DFT results

Task: estimate the rev-vdW-DF2 result for Rh(100) slab with a SiH adsorbate layer (1.16 nm² cell).
Answer: work function at a coverage of 0.9 per nm² 5.34 eV, mean Bader charge per adsorbate at 0.9 per nm² 0.68 e, work function at a coverage of 5.2 per nm² 5.10 eV, mean Bader charge per adsorbate at 5.2 per nm² 0.70 e, work function at a coverage of 7.7 per nm² 4.96 eV and mean Bader charge per adsorbate at 7.7 per nm² 0.74 e